Computed values

V₂Ga₄O₉ (C2/m) (gap: HSE06, wavelength: 589, thickness: 500) was studied in r2SCAN+U, where its calculated Kane energy EP of the lowest direct interband transition equals 0.00 eV.
Within DFT-r2SCAN, monoclinic ZrO2 (P21/c) (gap: HSE06, wavelength: 589, thickness: 500) is found to have a calculated Kane energy EP of the lowest direct interband transition of 0.54 eV.
Within DFT-r2SCAN, BaYCuS3 (Cmcm) (gap: HSE06, wavelength: 589, thickness: 500) is found to have a calculated Kane energy EP of the lowest direct interband transition of 0.01 eV.
Within DFT-r2SCAN, manganese metagermanate ilmenite (gap: HSE06, wavelength: 589, thickness: 500) is found to have a calculated Kane energy EP of the lowest direct interband transition of 0.12 eV.
Within DFT-r2SCAN, InScS₃ (Cmc2₁) (gap: HSE06, wavelength: 589, thickness: 500) is found to have a calculated Kane energy EP of the lowest direct interband transition of 0.36 eV.
Cd₃TeS₂ (Fdd2) (gap: HSE06, wavelength: 589, thickness: 500) was studied in r2SCAN+rVV10, where its calculated Kane energy EP of the lowest direct interband transition equals 2.19 eV.
Within DFT-r2SCAN, MgZnO2 (P3m1) (gap: HSE06, wavelength: 589, thickness: 500) is found to have a calculated Kane energy EP of the lowest direct interband transition of 3.32 eV.
LiRb₂PO₄ (Cmc2₁) (gap: HSE06, wavelength: 589, thickness: 500) was studied in r2SCAN+rVV10, where its calculated Kane energy EP of the lowest direct interband transition equals 0.00 eV.
Ca₃GeO (Pnma) (gap: HSE06, wavelength: 589, thickness: 500) was studied in r2SCAN+rVV10, where its calculated Kane energy EP of the lowest direct interband transition equals 2.62 eV.
BeCdS₂ (Pna2₁) (gap: HSE06, wavelength: 589, thickness: 500) was studied in DFT-r2SCAN, where its calculated Kane energy EP of the lowest direct interband transition equals 2.36 eV.
Within r2SCAN+U, MnCaGeO₄ (Pnma) (gap: HSE06, wavelength: 589, thickness: 500) is found to have a calculated Kane energy EP of the lowest direct interband transition of 0.00 eV.